Computed values

| crystal | system | theory | remark | energy of the pre-reaction complex relative to the gas-phase molecule and the bare glass [eV] |
|---|---|---|---|---|
| vitreous GeSe | reaction Ge-Se + H2 → Ge-H + H-Se of one molecule with one Ge-Se bond, one Ge–Se–Ge linkage of 99° picked for low TS energy, reacting bond 2.53 Å, with 2 Se and 1 Ge on the attacked Ge and 2 Ge on the leaving Se | PBE0-D3(BJ) on r2SCAN+rVV10 geometries | not checked against measurements; a learned potential made the glass | -0.06 |